Calculated properties

Q: What does HSE12 give for CaH2 (calcium hydride) (P4_2/mnm)?
A: The computed lowest direct bandgap is 4.444 eV.

Task: estimate the rVV10 result for SiSTe (R-3m) ((0001) biaxial strain, ε_∥ = +1.5%, ε_⊥ = 0).
Answer: DOS near E_F (about ±0.2 eV) 0.404 states/eV per atom, E_strain 5.137 meV/atom and mean biaxial stress (tension positive) 2.194 GPa

Q: What does DFT (PBEsol) give for Be2ZnCdTe4 (beryllium zinc cadmium telluride) (Pm)?
A: The static dielectric constant κ is 10.4.

Q: What does PET-OMat-S (machine-learned potential) give for ScGe2 (scandium germanide) (Cmcm) ((001) biaxial strain, ε_∥ = +2%, ε_⊥ = 0) (remark: without LO-TO splitting)?
A: The highest Γ-point phonon frequency is 245 cm^-1.

Q: What does MACE-MPA-0 (machine-learned potential) give for Nb3VAu4Al4 (C2/m)?
A: The formation energy is -0.29 eV atom⁻¹.

Task: estimate the DFT (PBEsol) result for CsRb2Ir3Te6 (Cm) (remark: doubtful).
Answer: average high-frequency dielectric constant 12.84 and zero-frequency electronic refractive index (directional average) 3.583

Task: estimate the r2SCAN meta-GGA result for SrMgAuGa intermetallic (R3m).
Answer: volume per atom 25.6 A^3/atom

Q: What does vdW-DF2 give for CaCu2Ga3 intermetallic (P6/mmm)?
A: The DOS near E_F (about ±0.2 eV) is 0.344 states/eV per atom.